[PBE] tetragonal ordered BaHf0.5Zr0.5O3 (P4/mmm), at 6 GPa: calculated band gap = 3.5 eV
[PBEsol] cubic B6La (Pm-3m), at 2.5 GPa: calculated band gap = 0.0 eV
[r2SCAN] CuAu-ordered Al0.5Ga0.5As, -1% uniaxial strain along [100]: calculated band gap = 1.4 eV
[GW (G₀W₀@PBE)] P-AuBr, +1.6% biaxial strain in the (001) plane: calculated band gap = 2.7 eV